DFT results

PBEsol predicts that Hg substituting for Al (next to 5 Al and 6 Cu) in eta2-AlCu (C2/m) (1 in 15) has a N(E) within ~0.4 eV of EF of 0.201 states/eV per atom. PBEsol gives Ta2IrAl3 (P63/mmc) a wavenumber of the lowest-lying optical phonon at the Brillouin zone centre (negative if imaginary) of 54.78 cm⁻¹. HSE06 gives neutral V_As (5-fold site) in ZrHfGe2As2 (P4mm) (24-atom host supercell) a N(E) within ~0.4 eV of EF of 0.306 states/eV per atom. HSE12s predicts that the (110) facet of SnRuVTi (F-43m) (11.1 Å thick) has a work function φ of 4.3 eV. PBEsol gives the (11-20) surface of ZnSiO3 (R3m) (11.0 Å film) an IP of 6.8 eV. TM gives GaZnBa (P63/mmc) (remark: doubtful: it includes the strain energy of another functional's geometry) a formation energy per atom of -0.2 eV atom⁻¹. r²SCAN gives ordered Ga0.8Al0.2Sb (I-4) a theoretical minimum direct band gap of 0.796 eV. Experiment gives Ga0.8Al0.2Sb (alloy, F-43m) a band gap of 0.94 eV (300 K, cast ingot, p-type 8.6e17 to 2.8e18 cm-3, optical). PBEsol gives a neutral As interstitial in La4BiAs2 (P21/m) (28-atom cell, from the pure elements) a ΔEf of -0.7 eV. PBEsol predicts that Mg_Ca in AlAu2Ca (R-3m) (on 1 of 8 sublattice sites) has a substitutional energy of 1.1 eV. LDA gives neutral Si_Ge in GeSiN2O (Pmm2) (40-atom cell, μi = μi(pure element)) (remark: doubtful: it includes the strain energy of another functional's geometry) a ΔEf of -2.9 eV. HSE06 gives Al_Ru in RuLaBa2O6 (R-3) (on 1 of 4 sublattice sites) (remark: not the ground state; doubtful: the cell isn't fully relaxed) a theoretical largest Eg near the Fermi energy of 0.832 eV, a M_tot per cell of 7 μ_B and a largest local magnetic moment (spin contribution) of 1.467 μ_B. PBEsol predicts that Sb_Ge in tetragonal MoGe2 (on 1 of 18 sublattice sites) has a substitutional energy of 1.0 eV.